Computed values

Crystal  Space group  Theory  Result
Pd3P2S8  P-3m1  r²SCAN  density 3.36 g/cm³; energy above competing phases -60 meV/atom; cohesive energy 3.68 eV/atom
Mg19Al6O28  R-3m  r²SCANh  volume 9 Å³/atom
cubic PbHfO3  Pm-3m  r²SCAN  density 10.21 g/cm³; energy above competing phases 61 meV/atom; cohesive energy 6.26 eV/atom
Li5Mn6N6  C222, no. 21  r²SCAN  largest atomic moment 3.29 μB; magnetisation 0.00 T; size of the spin polarisation at Fermi level 0.0 %